We ran r²SCAN+rVV10 on a self-trapped hole polaron in ordered W$_{0.5}$Mo$_{0.5}$S$_2$ [#38] (remark: no self-trapped carrier was found) and found that its self-trapping energy is 0.00 eV. We ran r2SCAN meta-GGA on a (011) slab of Ba$_2$Ca(HPO$_4$)$_2$(H$_2$PO$_4$)$_2$ [#14] (BaHO$_2$-terminated, with HO beneath) and found that its change in distance of the outermost O atoms from the slab midplane on relaxation is 0.00 angstrom, its change in distance of the outermost H atoms from the slab midplane on relaxation is -0.98 angstrom and its change in distance of the outermost Ba atoms from the slab midplane on relaxation is -0.31 angstrom.